Calculated properties

Calculations on the reaction C6H4N3* + H2O → benzotriazole + OH* at a full inhibitor layer of benzotriazole (bound by benzotriazole + OH* → C6H4N3* + H2O; 4.2 per nm²) on amorphous HfO2 with 6.7 OH per nm² (1.19 nm² cell) with optB88-vdW//r²SCAN+rVV10 (remark: r2SCAN+rVV10 missed its lab check on layers' densities and losses; one patch of a glass that a learned potential made) yield a ΔE‡ (from the adsorbed state) of 0.26 eV, a ΔE$_{TS}$ (vs. separated reactants) of -0.73 eV, a final-state energy with products adsorbed, relative to reactants at infinite separation of -0.79 eV, a reaction energy between isolated reactants and isolated products of 0.34 eV and a product desorption energy of 1.13 eV.
With transition-state theory on HSE06-D3(BJ)//r²SCAN+rVV10, we obtain for the reaction O-H* + HfCl4 → O-HfCl3* + HCl at a full inhibitor layer of trimethoxy(propyl)silane (bound by Si(nPr)(OMe)3 + H* → SiC5H13O2* + CH4O; 2.0 per nm²) on amorphous WO$_3$ slab with a surface OH density of 4.1 per nm², modeling the native oxide on tungsten (1.46 nm² surface unit cell, gas-phase pressure of 10 Pa) (remark: not checked against measurements; a higher saddle may lie on the way; an unconfirmed saddle; one patch of a glass that a learned potential made; with estimated vibrations) a log10 of the net turnover frequency in s⁻¹ at 150 °C, neglecting competing reactions of -4.2, a log10 of the net turnover frequency in s⁻¹ at 250 °C, neglecting competing reactions of -3.5 and a log10 of the net turnover frequency in s⁻¹ at 350 °C, neglecting competing reactions of -3.0.